orthorhombic PtSi(101)/cubic LaAlO3(110) interface by r2SCAN+rVV10 with HSE06 band edges (remark: this method failed a lab check: a barrier's change between two metals on one substrate) => n-type Schottky barrier 1.20 eV, p-type Schottky barrier 3.67 eV